Simulation summary

With rMS-RPBEl, we obtain for Ni substituting for Cr in W3Cr in Fm-3m (1 in 8) (remark: doubtful: it includes the strain energy of another functional's geometry) an energy of substitution of 0.68 eV.
Calculations on a Sn substitutional on Al (Sn_Al) in trigonal Al2Mg2Se5 in P-3m1, #164 (1 in 8) with r²SCAN+D3(BJ) yield a length of lattice vector a of 3.895 Å, a unit-cell edge length c of 16.03 Å, an average distance from the dopant site to its 4 nearest neighbors of 2.668 Å and a change in cell volume per atom of 2.105 %.
With DFT (r2SCAN), we obtain for monoclinic Cd4SSe3(0 1 0) in C2/m, #12 (3.9 Å film) an IP of 5.49 eV.
Calculations on trigonal Al3NiCo2(11-20) in P3m1, #156 (5.4 Å film) with HISS yield a work function of 4.28 eV.
Calculations on monoclinic VRb2F2Cl4(1 1 0) in C2/m, #12 (11.2 Å film) with DFT (r2SCAN) yield a surface energy of 0.09 J/m².
With r²SCAN+SOC, we obtain for an In substitutional on Si (In_Si) (site 3 of 3) in tetragonal NbSi7C8 in P-4m2, #115 (1 in 14) an electronic density of states near the Fermi level (within about 0.4 eV) of 0.197 states/eV per atom.
With WC, we obtain for tetragonal BiCa(1 1 0) in P4/mmm, #123 (5.2 Å film) (remark: doubtful: it includes the strain energy of another functional's geometry) a surface energy of 0.62 J/m².
With DFT (r2SCAN), we obtain for tetragonal TiHf4N5 in I4/m, #87 a cell volume per atom of 11.3 Å3/atom.
Calculations on rhombohedral Y4C2Te(11-20) in R-3m, #166 (5.5 Å film) with DFT (PBEsol) yield a work function of 3.10 eV.
With DFT (PBEsol), we obtain for Zr3IrNi2Zn3 in P-62m a K0 of 153 GPa.
With DFT (r2SCAN), we obtain for hexagonal PtYAs in P63/mmc, #194 an electronic density of states near the Fermi level (within about 0.4 eV) of 0.250 states/eV per atom.
With MACE-MPA-0 (machine-learned potential), we obtain for tetragonal GeSiO4 in P-421m, #113 a cell volume per atom of 8.9 Å3/atom.
Calculations on a Sr substitutional on Sc (Sr_Sc) in orthorhombic CuScCaS3 in Cmcm, #63 (1 in 6) with PET-MAD-S 1.6 (machine-learned potential) yield an energy of substitution of 1.26 eV.
With r²SCAN+SOC, we obtain for tetragonal ZrPdAs2(1 0 1) in P4/nmm, #129 (14.2 Å film) (remark: doubtful: it includes the strain energy of another functional's geometry) a surface energy of 1.17 J/m².
Calculations on hexagonal SnHf4C2Se(11-20) in P-6m2, #187 (6.7 Å film) with hybrid DFT (HSE06) yield a work function of 3.57 eV.
With DFT (PBEsol), we obtain for triclinic AlPTe2Se2 in P1, #1 a cell volume per atom of 28.3 Å3/atom.